## reaction Ni(tmeda)Cl2* → Ni(tmeda)Cl* + Cl* on Al-terminated NiAl(100), tmeda: tetramethylethylenediamine
optB88-vdW//rev-vdW-DF2 results
remark: the same calculation in rev-vdW-DF2 missed its lab check; it probably has a faster way to split
activation barrier from the adsorbed reactant: 0.09 eV
energy of the transition state relative to the gas-phase reactant: -5.22 eV

## low quartz (silica), Ga–As complex (Ga_{Si}–As_{Si}), most favourable atomic arrangement for each defect charge
HSE06 results
remark: the pair may not be bound; not checked against measurements
relaxation volume (charge -2, Fermi level at the valence band top): 23.4 Å³
relaxation volume (charge -2, Fermi level at the conduction band bottom): -10.2 Å³
slope of the formation energy with tensile biaxial strain in the (001) plane (charge -2, Fermi level at the valence band top): -51 meV/%
slope of the formation energy with tensile strain under uniaxial stress along [100] (charge -2, Fermi level at the valence band top, minimum over orientations): -36 meV/%
slope of the formation energy with tensile strain under uniaxial stress along [100] (charge -2, Fermi level at the valence band top, maximum over orientations): -6 meV/%

## ferroelectric o-phase (Pca21) ZrO₂ (001) layer between two grounded N-terminated ZrN (111) contacts, 8 cation planes thick, rock-salt ZrN strained to fit the film, single domain, polarization counted from cubic fluorite, planes counted from the interface that the polarization points away from
r2SCAN+rVV10 results
remark: not checked against measurements; the electrode is strained by up to 6.2%; an electrode reconstructed; an interface reacted
out-of-plane polar cation-anion offset in cation plane 2: 0.26 Å
out-of-plane polar cation-anion offset in cation plane 3: 0.25 Å
out-of-plane polar cation-anion offset in cation plane 4: 0.25 Å
out-of-plane polar cation-anion offset in cation plane 5: 0.26 Å
out-of-plane polar cation-anion offset in cation plane 6: 0.26 Å
out-of-plane polar cation-anion offset in cation plane 7: 0.22 Å

## germanium (Ge), Sb–Al complex (Sb_{Ge}–Al_{Ge}), at the measured lattice, charge 0, atom: Al with 3 Ge at 2.43 Å and 1 Sb at 2.63 Å, part of the defect
r2SCAN ΔSCF results
remark: such values missed their lab check, which had only other elements; one k-point can split like atoms by about 0.3 eV
core-level Al 2p binding-energy shift (relative to Al on Ge's site at charge -1): 0.45 eV
initial-state part of the Al 2p shift (relative to Al on Ge's site at charge -1): 0.44 eV
final-state (screening) part of the Al 2p shift (relative to Al on Ge's site at charge -1): 0.01 eV

## silicon (Si), S–Pt complex (S_{Si}–Pt_{Si}), charge -1, spin 1/2, about Cs symmetry, nucleus: Si with 4 Si at 2.36 to 2.37 Å, 3.83 Å from the atom with the most spin, mean of 2 alike
PBEsol on HSE06 geometries results
remark: this charge is never the stable one
net spin on the atom (in its Voronoi cell): 0.038 electrons

## S on O's site near the interface of amorphous HfO2 on monolayer WS2, 3.0 Å into the amorphous HfO2 from interface 1, at a site bonded to 3 Hf
TASK results
remark: one site in one model; a metastable level in HSE06; includes a wider rearrangement of the stack; not converged with the cell's size; the same calculation in HSE06 missed its lab check
transition level above valence band of monolayer WS2 (+4/+3): 1.67 eV

## SiF₄ on clean monoclinic HfO₂(001), molecularly adsorbed at 0.95 per nm²
r2SCAN+rVV10 results
remark: the surface is metastable, as it has a lower form; at best metastable, as a reacted form is lower in r2SCAN+rVV10; a bond of the surface opens
deformation energy of the surface: 1.49 eV
deformation energy of the adsorbate: 4.16 eV
interaction energy of the deformed adsorbate and surface: -8.27 eV
nonlocal dispersion term of the adsorption energy: -0.40 eV
zero-point energy change on adsorption: 0.04 eV
highest harmonic wavenumber of the adsorbate: 1025 cm-1

## sinoite (disilicon dinitride oxide), P–C complex (P_{Si}–C_{N}), charge +1, spin 1/2, about C1 symmetry, nucleus: N with 3 Si at 1.71 to 1.74 Å, 2.84 Å from the atom with the most spin
r2SCAN on HSE06 geometries results
remark: in a test radical the isotropic part was over 25% off the all-electron value
isotropic ¹⁴N hyperfine coupling a: 6.46 MHz
axial ¹⁴N hyperfine coupling b (A∥ = a + 2b): 2.00 MHz

## the transition state in the aqueous cleavage of the Si-Ge bond of SiH2(GeH3)-GeH3 (a cluster model of SiGe) by HF, no further explicit waters, etchant at 1 mol/L, direct path with no adduct; at this point: Si-F forms, Si-Ge breaks and H transfer
ωB97M-V/SMD//B3LYP-D4 results
Si-Ge Wiberg bond order (bond to the leaving group): 0.39
intrinsic atomic orbital charge on the central Si: 0.55 e
intrinsic atomic orbital charge on the leaving Ge: 0.49 e
Si-F Wiberg bond order (forming bond): 0.09

## initially adsorbate-free monoclinic ZrO₂(001) (restructured, HCl uptake of 5.6 molecules nm⁻²), removal of one surface atom as H2O(g), cell area 1.07 nm²
RPBE//r2SCAN+rVV10 results
remark: not checked against measurements; a rebuilt layer, which a real surface needn't reach; an upper bound
removal energy (at the easiest site found, with any ligands taken from the surface): 0.75 eV

## beta-Si3N4 (P63/m), P on Si's site next to P on Si's site, net spin 0 μB at charge +2 and 1 μB at charge +1
r2SCAN + one-dimensional multiphonon theory with HSE06 coupling results
remark: one charge is never the lowest (negative U); the pair isn't bound at some charges; such values missed their lab check badly, and real capture can be far faster
direct multiphonon capture cross-section at 300 K (hole capture at charge +1): 8.3e-20 cm²

## added fluorine atom in amorphous Ta₅₀N₃₂O₁₈, in one cell, at the most stable site, with nearby atoms Ta 2.13, Ta 2.14, N 2.46 Å away
r²SCAN results
remark: a learned potential made the glass
vibrational frequency of F in the fixed host (lowest of three modes): 215 cm⁻¹
vibrational frequency of F in the fixed host (middle of three modes): 292 cm⁻¹
vibrational frequency of F in the fixed host (highest of three modes): 432 cm⁻¹

## hydroxyl-terminated α-Al₂O₃(0001) (15.3 μ-OH/nm²), band of the bend of OH bonded to two Al (the highest in wavenumber of 3 such; one mode per cell) at the reacting site before the step O-SiMe3* + Al2Me6 → O-Al2Me5* + SiMe4 (earlier: SiMe3(NMe2) binds at O-H and loses NMe2 as HNMe2), simulation cell of 1.4 nm²
rev-vdW-DF2 results
remark: not checked against measurements
infrared intensity (per cell, field normal to the surface): 57 km/mol

## otherwise clean GaAs(001)-β2(2×4), reaction AsH2C(CH3)3(g) + CH3* → AsHC(CH3)3* + CH4(g) (exchange with a surface group; the molecule's H atom bonds to the surface group's C atom, and the rest of the molecule stays on the surface) at a surface Ga atom at the trench's edge, a neighbouring As bears H, 2.55 nm² cell
transition-state theory on ωB97M-V//r2SCAN+rVV10 results
remark: not checked against measurements
log10 of the rate constant of crossing the barrier in s⁻¹ (from the adsorbed state, 400 °C): -0.8
log10 of the rate constant of crossing the barrier in s⁻¹ (from the adsorbed state, 550 °C): 1.6
log10 of the rate constant of crossing the barrier in s⁻¹ (from the adsorbed state, 700 °C): 3.3

## MgZnSe2 (P-4m2), Ag on Zn's site, an ordered alloy
HSE06 results
remark: less sure for a partly filled d or f shell; the host's gap may be too narrow
transition level above valence band (0/-1): 0.70 eV
transition level below conduction band (0/-1): 2.24 eV

## amorphous Ga-Zn oxide (Ga:Zn = 1:2), O atom (bonded to 2 Ga and 2 Zn; 3.86 Å from the defect) at interstitial H (charge +1; as a hydroxyl; nearest metals Zn at 2.5 Å, Ga at 2.5 Å, Zn at 2.6 Å, Zn at 2.9 Å and Zn at 3.1 Å)
r²SCAN results
remark: not checked against measurements; a learned potential made the glass; without the cell's charged background, about 0.2 eV higher per unit of positive charge; with the core hole its sign may differ
initial-state O 1s binding-energy shift (relative to its element's mean in the defect-free film): 0.40 eV
initial-state O 1s binding-energy shift (relative to the same atom without the defect): 0.29 eV

## normal spinel magnesium aluminate, Ta incorporated on the Al sublattice (Ta_{Al})
DD-RSH-CAM results
distance from the Ta atom to its nearest neighbour, O (charge +2): 1.96 Å
displacement of the Ta atom from the lattice site (charge +2): 0.00 Å
distance from the Ta atom to its nearest neighbour, O (charge +1): 1.98 Å
displacement of the Ta atom from the lattice site (charge +1): 0.00 Å
distance from the Ta atom to its nearest neighbour, O (charge 0): 2.08 Å
displacement of the Ta atom from the lattice site (charge 0): 0.00 Å

## RhSi (Pnma), free-standing 0.84 nm diameter [001] nanowire, 26 atoms per repeat, as Rh13Si13
r²SCAN results
remark: partly reconstructed from the ideal cut
density of states at the Fermi level: 0.767 states/(eV atom)

## a-InGaZnO₄ surface at a coverage of 6.9 OH/nm², band of the O-H stretch of weakly hydrogen-bonded OH bonded to Ga and In (one mode per cell) at the reacting site after the step O-H* + O-SiMe2(NMe2)* → (O)2SiMe2* + HNMe2 (earlier: SiMe2(NMe2)2 binds at O-H and loses NMe2 as HNMe2), simulation cell of 1.2 nm²
PBEsol results
remark: one small patch, and a learned potential made the glass; the product may have lower forms
mean length of the stretching bonds: 0.981 Å

## h-BN (P63/mmc), Be on B's site next to a vacancy of B, at the measured lattice, charge -1, spin 1/2, about C1 symmetry, nucleus: B with 3 N at 1.42 to 1.50 Å, 4.08 Å from the atom with the most spin
DD-PBE0 on HSE06 geometries results
isotropic ¹¹B hyperfine coupling a: 8.99 MHz
axial ¹¹B hyperfine coupling b (A∥ = a + 2b): 1.40 MHz
quadrupole coupling eQVzz/h of ¹¹B: 3.23 MHz
net spin on the atom (in its Voronoi cell): 0.007 electrons

## aluminum nitride (AlN), N–H complex (Nᵢ–Hᵢ), charge +1, C1 symmetry, atom: the defect's N, with 1 H, 1 N and 2 Al as neighbours
r²SCAN results
single-atom (Einstein) wavenumber (stiffest axis, with all other atoms held): 996 cm-1
single-atom (Einstein) wavenumber (middle axis, with all other atoms held): 883 cm-1
single-atom (Einstein) wavenumber (softest axis, with all other atoms held): 636 cm-1

## the reaction HCOOH* → CHOH* + O* on Ru(10-15) precovered with 2.2 tmm per nm², 1.35 nm² cell, tmm: trimethylenemethane
harmonic transition-state theory on r2SCAN+rVV10//rev-vdW-DF2 results
remark: the same calculation in rev-vdW-DF2 missed its lab check on clean surfaces' barriers; the layer rearranges into a lower form than its reference; the layer has a lower arrangement that the search missed; counts from the reactant's rearranged layer; the search may have missed a lower arrangement of the layer
log10 of the backward rate constant in s⁻¹ (300 °C, per site at unit coverages): -1.4

## NiSi2, (597) surface, fluorite structure, unreconstructed, terrace ending in a whole Si-Ni-Si layer, vicinal to (111), second lowest-energy edge termination in PBEsol at midway chemical potentials, whose least coordinated atom is Si with 5 neighbours, with 1 more Si atom per period than the crystal and its terraces would have
RPBE on rescaled PBEsol geometries results
remark: not checked against measurements
surface energy (chemical potentials midway between the pure elements' limits): 1.05 J/m²

## the reaction N2H4* → NH2NH* + H* on Mo(110) precovered with 2.9 (CH3)3CN per nm², 1.75 nm² cell
r2SCAN+rVV10//rev-vdW-DF2 results
remark: not checked against measurements
reaction energy (each species adsorbed separately): -1.64 eV